First-principles data

HSE06-D3(BJ)//r²SCAN+rVV10 gives the etch step (*O)SiF3 + HCl(g) + NH3(g) → *OH + NH3(g) + SiClF3(g) (HCl breaking the last Si-O back bond, with NH3 as the proton's relay; once the site has reacted with 1 HF) on α-quartz SiO2(0001) with 9.7 geminal silanols per nm² (1.44 nm² cell) (remark: r2SCAN+rVV10 missed its lab check on barriers; a barrierless path may exist; a higher saddle may lie on the way; a proton is already shared or passed in the adsorbed state; the saddle covers only a later part of the step) an activation barrier relative to the adsorbed reactants of 1.73 eV and a maximum energy increase from any state to any later state along the reaction path, counting desorption of 1.73 eV. HSE06-D3(BJ)//r²SCAN+rVV10 predicts that the etch step (*N)2(*NH)SiBr + H2O(g) → (*N)2(*NH)Si(OH) + HBr(g) (H2O replacing Br) on β-Si3N4(0001) with 6.0 NH2 and 6.0 NH per nm² (1.50 nm² cell) (remark: r2SCAN+rVV10 missed its lab check on barriers; the saddle may be that of another motion) has an activation barrier relative to the adsorbed reactants of 1.58 eV, a transition-state energy minus the sum of the isolated reactant energies of 1.10 eV and a reverse activation barrier with respect to the adsorbed final state of 1.41 eV.